MnB2SnO6 (R-3), neutral Sn vacancy, 40-atom cell
functional: HSE06
computed largest spacing between adjacent energy levels near the Fermi level: 1.671 eV
computed occupied-unoccupied gap: 1.532 eV
total spin magnetic moment of the cell: 16 Bohr magnetons
largest on-site spin moment: 3.893 Bohr magnetons

Ga2Al4P3As3 (Cm), phosphorus-site silicon (site 3 of 3), 1-in-6 replacement
functional: r²SCAN+D3(BJ)-ATM
computed largest spacing between adjacent energy levels near the Fermi level: 1.389 eV
computed occupied-unoccupied gap: 0.000 eV

Ba2LaTaO6 (R-3), lanthanum-site tin, 1-in-4 replacement
functional: HSE06
computed largest spacing between adjacent energy levels near the Fermi level: 1.716 eV
total spin magnetic moment of the cell: 1 Bohr magnetons
largest on-site spin moment: 0.463 Bohr magnetons

zircon-type ZrSiO4, oxygen-site arsenic, 1-in-32 replacement
functional: HSE06
computed largest spacing between adjacent energy levels near the Fermi level: 2.109 eV
computed occupied-unoccupied gap: 2.109 eV
total spin magnetic moment of the cell: 1 Bohr magnetons
largest on-site spin moment: 0.335 Bohr magnetons
measured: undoped ZrSiO4 (body-centred tetragonal, I41/amd): band gap = 6.5 eV (approximate)

zinc blende ZnTe
functional: HSE06
computed largest spacing between adjacent energy levels near the Fermi level: 2.155 eV
computed occupied-unoccupied gap: 2.155 eV
measured: band gap = 2.3 eV (bulk)

PtN2 (Pa-3), Ga substituting for Pt, 1 in 16
functional: HSE06
computed largest spacing between adjacent energy levels near the Fermi level: 2.212 eV
computed occupied-unoccupied gap: 0.000 eV

InGaO3 II
functional: HSE06
computed largest spacing between adjacent energy levels near the Fermi level: 3.248 eV
computed occupied-unoccupied gap: 3.248 eV
measured: InGaO3 (β-Ga2O3 type, C2/m): band gap = 3.3 eV (approximate)

Pb4CdTe5 (C2/m), lead-site bismuth (site 2 of 2), 1-in-12 replacement
functional: HSE06
remark: doubtful: the k-mesh, or the interpolation on it, may be too coarse
computed largest spacing between adjacent energy levels near the Fermi level: 0.620 eV